Simulation summary

GGA-PBE gives a neutral Hf-on-Zr antisite in CHfNZr in #160 (28 atoms per supercell) a density of states N(E) averaged over approximately EF ± 0.4 eV of 0.238 states/eV per atom.

r2SCAN meta-GGA predicts that a neutral Mn vacancy in B2 NiMn in Pm-3m (32-atom cell) has a density of states N(E) averaged over approximately EF ± 0.4 eV of 0.337 states/eV per atom, a spin polarization near EF of -7.96 %, a total magnetic moment per cell of 71.8 Bohr magnetons and a largest atomic spin magnetic moment of 3.834 Bohr magnetons.

r2SCAN meta-GGA gives Al substituting for In in LaNbInC in P63mc (25% Al) a density of states N(E) averaged over approximately EF ± 0.4 eV of 0.590 states/eV per atom.

revTPSS predicts that Mn3Co3AsP2 in P-62m has a density of states N(E) averaged over approximately EF ± 0.4 eV of 0.538 states/eV per atom, a spin polarization near EF of -33.98 % and a largest atomic spin magnetic moment of 2.997 Bohr magnetons.